DFT results

Q: What does LDA give for the (001) surface of NiAu2 (C2/m) (13.4 Å film)?
A: The magnetization M is 0.1 Bohr magnetons per atom.

Task: estimate the r2SCAN result for Hg₃BeTe₄ (100) (I4̄2m) (film 15.7 angstroms in thickness) (remark: doubtful: the cells may differ in a second way, such as a distortion that only some of them made, so their differences needn't come from the stated change).
Answer: surface energy 0.4 J/m2

Task: estimate the r2SCAN result for a neutral H interstitial in MgAu6Ag (P-6m2) (24-atom cell).
Answer: near-Fermi-level density of states (DOS, window half-width ≈ 0.4 eV) 0.281 states/eV per atom

Q: What does r2SCAN give for IrO2 (P42/mnm)?
A: The a-axis length is 4.507 Å, the cell length c is 3.178 Å, the density ρ is 11.54 g/cm^3, the average nearest-neighbour interatomic distance is 1.968 Å and the mean bond length at the Ir site for 6-fold coordination is 1.991 Å.
In the lab, it shows a = 4.499, c = 3.146 Å (rutile) and a density of 11.7 g/cm³ (tetragonal, 298 K).

Q: What does mTASK give for a free-standing 2D crystal of Bi₂S₂Te (R3m) (thickness of 2 layers) (remark: doubtful)?
A: The electron affinity (EA) is 5.4 eV.

Task: estimate the vdW-DF-cx result for V_Zn⁰ in Zn₂NbMg (P4/mmm) (vs. pure elements, 32 atoms/cell) (remark: doubtful: it includes the strain energy of another functional's geometry).
Answer: formation enthalpy 1.5 eV

Task: estimate the HSE06 result for Zn₃MgS₄ (010) (Cm) (film 5.8 angstroms in thickness).
Answer: average nearest-neighbour interatomic distance 2.299 Å, separation of the film's two opposite outermost atomic planes 4.166 Å and minimum interatomic distance 2.250 Å

Task: estimate the PBEsol result for Ag_Mn in GaMnGe (P4/nmm) (substituted fraction x = 1/8) (remark: doubtful).
Answer: total spin magnetic moment of the cell 11.39 μ_B